{"formula": "near-interfacial nitrogen vacancy in the Al2O3/GaN(0001) system", "case": "4.1 Å from the Al2O3/Ga-face GaN(0001) interface (interface 1), on the GaN side", "xc": "TASK", "remark": "one site in one model; a metastable level in HSE06; the same calculation in HSE06 missed its lab check", "(+3/+2) charge transition level above the VBM of GaN [eV]": 0.03}
{"formula": "complex of one oxygen vacancy and 2 hydrogen atoms near the interface of SiO2 on the polar surfaces of GaN", "case": "interface 1 between GaN (Ga face, (0001)) and amorphous SiO2, 0.7 Å into the SiO2", "xc": "HISS", "remark": "one site in one model; the passivant doesn't stay bonded at the defect; the same calculation in HSE06 missed its lab check", "(+4/+2) charge transition level above the VBM of GaN [eV]": 0.88}
{"formula": "a Ga dangling bond (backed by three N) with added F near the interface of Si3N4 on GaN(1-100)", "case": "0.6 Å into the GaN from interface 1", "xc": "HSE06", "remark": "one site in one model; a metastable level; a lower structure may be missing; the passivant also bonds to other atoms; involves a charge at which the stack's own anions bond to each other; the carrier is trapped on other atoms nearby; this method missed its lab check", "(+2/+1) charge transition level above the VBM of GaN [eV]": 0.54}